r²SCAN+rVV10 gives neutral V_S (site 1 of 6) in NbWS3Se [P3m1] (48-atom supercell) a density of states within about 0.4 eV of the Fermi level of 0.393 states/eV per atom.
PBEsol+DMFT predicts that S substituting for O (site 3 of 6) in BaV3O8 [P21/m] (1 in 32) has a largest lasting moment of a d shell in the paramagnet of 0.942 μB and a largest instantaneous moment of a d shell of 1.609 μB.
rVV10 gives a sheet of TiGeTe6 [C2/m] (layer count 2) an ionization potential of 4.95 eV.
HSE06 predicts that a (100)-oriented LaFeSn3 surface [I4mm] (7.0 Å thick film) (remark: doubtful: it includes the strain energy of another functional's geometry) has a surface energy of 0.13 J/m².